With hybrid DFT (HSE06), we obtain for Ca3Al2As4 [C2/c] (+2.4% biaxial strain in the (010) plane) (remark: without LO-TO splitting) a highest phonon wavenumber at q = 0 (without LO–TO splitting) of 360 1/cm.

Calculations on GaY [Cmcm] with PET-OMAD-S (machine-learned potential) (remark: without LO-TO splitting) yield a highest phonon wavenumber at q = 0 (without LO–TO splitting) of 207 1/cm.